Simulation summary

Compound; Symmetry; Case; Theory; Formation enthalpy [eV atom⁻¹]; expt.
NaSbTeSe; Cc, monoclinic; -; HSE06+D3; -0.6; -
ReNClF4; P-1, triclinic; -; r²SCAN+rVV10; -1.7; -
PSBr3; Pa-3; -; r²SCAN+D4; -0.4; -
EuSiF6; R-3m, rhombohedral; -; r²SCAN; -3.7; -
intermetallic Tb2Ir2CuBe; C2/m, monoclinic; -; r²SCAN; -0.6; -
mawsonite (SnFe2Cu6S8); -; -; PBE; -0.3; -
half-Heusler IrTiSb; -; -; r²SCAN; -0.9; -
YMg2Rh4Bi; P4/mmm; -; r²SCAN; -0.6; -
Li3Ni2MoO6; C2/m; -; r²SCAN+U; -1.9; -
hafnium tin chloride (HfSnCl6); R-3, rhombohedral; -; r²SCAN+rVV10; -1.8; -
Mg2Al2Te2S3; C2; -; r²SCAN+rVV10; -1.1; -
AsSBr; P2_1/c, monoclinic; -; r²SCAN+D4; -0.3; -
UN2; I41/acd; -; r²SCAN; -1.6; -
amakinite (FeO2H2); -; -; r²SCAN; -1.1; formation enthalpy = -136 kcal/mol (298.15 K, precipitated)
francium potassium yttrium chloride (Fr2KYCl6); Fm-3m, cubic; -; r²SCAN+rVV10; -2.5; -
Y3Fe2Si3; Cmcm; -; r²SCAN; -0.6; -
K2BeS2O8; P3, trigonal; -; HSE06; -1.9; K2BeS2O8 (phase not stated): formation enthalpy = -2672.3 kJ/mol, or -2.1305 eV/atom (298 K)
cesium nickel cobalt oxide (Cs2NiCoO4); C2, monoclinic; -; r²SCAN+U; -1.3; -
Gd2CSe; P6_3mc, hexagonal; -; PBE; -1.1; -
1T-IrTe2; -; -; r²SCAN+D4; -0.3; -
barium manganese uranium oxide (Ba2MnUO6); Fm-3m, cubic; -; r²SCAN; -3.1; -
potassium aluminum germanide (KAlGe); P4/nmm, tetragonal; -; r²SCAN; -0.3; -
PbLuAgF6; P-3; -; PBE0; -2.9; -
ordered Sr0.5Ca0.5O; R-3m, rhombohedral; non-spin-polarized; PBE; -2.8; -